Simulation summary

With RPBE//rev-vdW-DF2, we obtain for the reaction 3 Ir(acac)3(g) + 1/2 Si2Cl6(g) + 15 H2(g) → Ir3Si(s) + 9 CH3CHCH2(g) + 9 CH2CO(g) + 3 HCl(g) + 9 H2O(g) (acac: acetylacetonate) (remark: this method missed its lab check, putting depositions too far uphill) a ZPE-uncorrected reaction energy (electronic energies only) of 2.78 eV, a reaction free energy ΔG(T = 200 °C, p_i = 1 bar for each gas) of -8.69 eV, a reaction free energy ΔG(T = 300 °C, p_i = 1 bar for each gas) of -11.21 eV and a reaction free energy ΔG(T = 400 °C, p_i = 1 bar for each gas) of -13.65 eV.